DFT results

compound	space group	case	method	surface energy [J/m2]
Hf₃Al₃C	Fd3̄m, cubic	(100) facet	r2SCAN	2.1